Calculated properties

InGaZnO$_{4}$ in the amorphous state, O atom (neighbours Ga at 1.85 Å (which has 4 O), Zn at 2.05 Å (4 O), Zn at 2.13 Å (5 O), In at 2.15 Å (5 O); 3.01 Å from the defect) at an O vacancy (charge 0; the missing O was bonded to 1 In, 1 Ga and 1 Zn; nearest metals Ga at 1.8 Å, In at 2.1 Å, Zn at 2.4 Å, Ga at 2.8 Å and Ga at 3.2 Å) / DFT (r2SCAN) (remark: such values missed their lab check; a learned potential made the glass; it may ionize in a larger cell) / oxygen-17 quadrupolar coupling C_Q: -2.97 MHz / η$_{Q}$: 0.27